We ran r2SCAN on HSE06 geometries on a Ge dopant on an Al site paired with a Si dopant on an Al site (GeAl–SiAl) in AlN (charge +1, spin 1/2, about Cs symmetry, nucleus: N with 3 Al at 1.87 to 1.91 Å and 1 Ge at 1.96 Å, 1.96 Å from the atom with the most spin) (remark: this charge is never the stable one) and found that its e²Qq/h (¹⁴N) is 1.51 MHz and its Voronoi spin population of the atom is 0.145 electrons.